DFT results

W2TaTi (space group No. 44) | vdW-DF2 (remark: without LO-TO splitting) | highest optical phonon frequency at Γ 237 cm⁻¹
TiVC (space group I-4m2) | MACE-MPA-0 (machine-learned potential) (remark: without LO-TO splitting) | highest optical phonon frequency at Γ 661 cm⁻¹
CuCo4 (space group No. 87) | MEAM (force field) (remark: without LO-TO splitting) | highest optical phonon frequency at Γ 257 cm⁻¹
NbTa3C (space group No. 12) | PET-OMat-S (machine-learned potential) (remark: without LO-TO splitting) | highest optical phonon frequency at Γ 746 cm⁻¹
VTiMnS4 (space group No. 8) | PBEsol (remark: without LO-TO splitting) | highest optical phonon frequency at Γ 450 cm⁻¹
GaCuSrSi2 (space group No. 119) | PBEsol (remark: without LO-TO splitting) | highest optical phonon frequency at Γ 411 cm⁻¹
NiPdSrSb2 (space group No. 129) | SevenNet-l3i5 (machine-learned potential) (remark: without LO-TO splitting) | highest optical phonon frequency at Γ 159 cm⁻¹
Ru2MnAs (space group No. 225) | PBEsol (remark: without LO-TO splitting) | highest optical phonon frequency at Γ 254 cm⁻¹
PtMnBaO6 (space group No. 149) | PBEsol (remark: without LO-TO splitting) | highest optical phonon frequency at Γ 662 cm⁻¹
Mo4V3 (space group No. 139) | MACE-MPA-0 (machine-learned potential) (remark: without LO-TO splitting) | highest optical phonon frequency at Γ 300 cm⁻¹
Ca6PdAu5 (space group Cmmm) | SevenNet-0 (machine-learned potential) (remark: without LO-TO splitting) | highest optical phonon frequency at Γ 178 cm⁻¹
IrRh4Al5 (space group P4/mmm) | SevenNet-l3i5 (machine-learned potential) (remark: without LO-TO splitting) | highest optical phonon frequency at Γ 404 cm⁻¹
Ni2MoSi2 (space group No. 127) | PBEsol (remark: without LO-TO splitting) | highest optical phonon frequency at Γ 442 cm⁻¹
Cu2Au3 (space group No. 139) | EAM (force field) (remark: without LO-TO splitting) | highest optical phonon frequency at Γ 211 cm⁻¹
MnRh6Al5 (space group Cmmm) | PBEsol (remark: without LO-TO splitting) | highest optical phonon frequency at Γ 396 cm⁻¹
Ga2Cu2ScMg (space group No. 164) | PET-OMat-S (machine-learned potential) (remark: without LO-TO splitting) | highest optical phonon frequency at Γ 291 cm⁻¹